DFT results

YB<sub>2</sub>C (space group Pbam) / DFT (LDA) (remark: doubtful: it includes the strain energy of another functional's geometry) / formation energy per atom -0.61 eV atom⁻¹
Ir3Ge (space group I4/mcm), (101) surface, 8.8 Å film / TM / near-Fermi-level density of states (DOS, window half-width ≈ 0.2 eV) 0.817 states/eV per atom
RuS (space group P4/nmm), sheet, 4 layers / r2SCAN+rVV10+SOC / electron work function 4.83 eV
La<sub>2</sub>Cd<sub>2</sub>PSbO<sub>2</sub> (space group P4mm), neutral La vacancy (site 1 of 2), 32-atom supercell, referenced to the pure elements / PET-OMat-S (machine-learned potential) / E<sub>form</sub> 6.31 eV
ZrIr<sub>2</sub>In (space group I4/mmm), substitutional Al on the In site, 1/8 substitution / DFT-HSE06 / ΔE<sub>sub</sub> -1.17 eV
ZrTiSi (space group P31m), neutral Si vacancy (next to 6 Ti and 3 Zr), 27-atom supercell / DFT-r2SCAN / average outward displacement of the defect's nearest neighbors -0.125 Å / maximum atomic displacement in the host lattice 0.329 Å
CaO2 (space group Pna21), (010) surface, 3.6 Å film / DFT-PBEsol / electron affinity 2.41 eV
Ga6Te5Se (space group Cm), sheet, 2 layers / rVV10 / cleavage energy E<sub>cl</sub> 0.36 J m-2
BeZn<sub>3</sub>Te<sub>4</sub>(100) (space group I-42m), 8.9 Å thick film / HISS (remark: doubtful: it includes the strain energy of another functional's geometry) / specific surface energy 0.93 J m-2
Cd3SbBr3 (space group Pm-3m) / mBEEF / near-Fermi-level density of states (DOS, window half-width ≈ 0.4 eV) 0.169 states/eV per atom
KMgAuSe<sub>2</sub> (space group P2/c), neutral antisite Mg on the Au sublattice, 30-atom supercell, referenced to the pure elements / DFT-r2SCAN (remark: doubtful) / E<sub>form</sub> -0.49 eV
MnFeCoPd (space group P4mm), neutral antisite Fe on the Mn sublattice, 32-atom supercell / DFT-PBEsol / average outward displacement of the defect's nearest neighbors 0.000 Å / maximum atomic displacement in the host lattice 0.012 Å
Sc<sub>2</sub>NiGa, slab cut parallel to the (110) plane, slab thickness of about 9 Å, surface indexed in the ordered cell / HISS / electron work function 3.72 eV
Y<sub>4</sub>BSe<sub>2</sub>S (space group Cmmm) / HSEsol / K<sub>0</sub> 88 GPa
inverse trirutile Cr<sub>2</sub>WO<sub>6</sub> / DFT-r2SCAN (remark: not the ground state) / calculated largest energy gap near the Fermi level 0.689 eV / calculated highest occupied to lowest unoccupied eigenvalue gap 0.689 eV
MoSn5 (space group I4/mcm) / DFT-HSE06 / calculated E<sub>gap</sub> 0.00 eV
Cs<sub>2</sub>SeF<sub>4</sub>Cl<sub>2</sub>(101) (space group I4/m), 17.4 Å thick film / MGGAC / calculated E<sub>gap</sub> 3.38 eV
Sc<sub>2</sub>S<sub>3</sub>(010) (space group C2/c), 16.3 Å thick film / DFT-HSE06 / calculated E<sub>gap</sub> 2.23 eV [expt.: bulk Sc2S3 (Fddd): band gap = 2.8 eV]
Ta<sub>5</sub>NbC<sub>6</sub> (space group P-3m1), neutral antisite Ta on the Nb sublattice, 48-atom supercell / DFT-r2SCAN / average outward displacement of the defect's nearest neighbors -0.016 Å / maximum atomic displacement in the host lattice 0.016 Å
SrIrCoO<sub>6</sub>(11-20) (space group P312), 7.6 Å thick film / DFT-PBEsol (remark: doubtful) / specific surface energy 1.04 J m-2
CaZnPH (space group P6<sub>3</sub>mc) / DFT-r2SCAN / orientationally averaged effective hole mass (harmonic average) 0.415 m0
TaIr2RuSi2 (space group I4mm) / rev-vdW-DF2 / ΔE<sub>mix</sub> vs. P4/mmm TaRu<sub>3</sub>Si<sub>2</sub> and P4/mmm TaIr<sub>3</sub>Si<sub>2</sub> -83.59 meV atom⁻¹
Si<sub>2</sub>N<sub>2</sub>O (space group Cmc2<sub>1</sub>), substitutional Sn on the Si site, 1/16 substitution / GW (G₀W₀@PBEsol) / calculated largest energy gap near the Fermi level 6.192 eV / calculated highest occupied to lowest unoccupied eigenvalue gap 6.192 eV
InGa<sub>2</sub>AlAs<sub>4</sub> (space group Pmm2), substitutional Si on the Ga site (site 1 of 2), 1/8 substitution / DFT-r2SCAN / lattice parameter a 4.077 Å / cell length b 4.117 Å / c 11.54 Å / average nearest-neighbor distance at the 4-coordinate dopant site 2.409 Å / ΔV/V (per-atom volumes) 0.339 %
TiSnPtS<sub>6</sub> (space group R3), freestanding sheet, 1 monolayer / DFT (LDA) / orientationally averaged effective hole mass (harmonic average) 0.467 m0
Hf<sub>6</sub>MnAs<sub>2</sub> (space group P31m), neutral antisite Mn on the Hf sublattice (14-fold site), 27-atom supercell / HSEsol / near-Fermi-level density of states (DOS, window half-width ≈ 0.4 eV) 0.432 states/eV per atom / spin polarisation near the Fermi level 2.79 % / total magnetic moment per cell 12.08 μB / max. atomic spin moment m<sub>s</sub> 3.802 μB
Eu<sub>2</sub>CN<sub>2</sub>Cl<sub>2</sub>(100) (space group C2/m), 9.4 Å thick film / DFT-HSE06 / VBM depth below vacuum 2.96 eV
FeCo<sub>4</sub>Ni(11-20) (space group P3m1), 4.9 Å thick film / DFT-r2SCAN / electron work function 4.38 eV
ScIrGa(10-10) (space group P-62m), 18.2 Å thick film / DFT-PBEsol / electron work function 3.61 eV
MoCr, (110) film, about 10 Å thick, with Fe for the outermost Cr / DFT-r2SCAN (remark: doubtful) / electron work function 4.60 eV
ZnMn<sub>3</sub>O<sub>7</sub> (space group R-3), substitutional Li on the Zn site, 1/4 substitution / vdW-DF-cx (remark: not the ground state; doubtful: it includes the strain energy of another functional's geometry) / ΔE<sub>sub</sub> -0.21 eV
InGa<sub>2</sub>Al<sub>3</sub>SbP<sub>5</sub> (space group R3) / PET-OMAD-S+D3(BJ) (machine-learned potential) / cell volume per atom 21.7 Å³ per atom